DFT results

K2AgYCl6 (space group P21/c)
functional: r²SCAN+rVV10 shifted to the HSE06 gap
direct-transition absorption onset at α = 1 × 10⁴ cm⁻¹: 5.49 eV
theoretical absorption onset relative to the band gap: 0.28 eV
direct-transition absorption onset at α = 10 × 10⁴ cm⁻¹: 5.63 eV
linear absorption coefficient (direct transitions, 589 nm): 0.00 per μm
ideal solar cell efficiency for a 0.5 μm thick absorber with direct absorption only: 0.0 %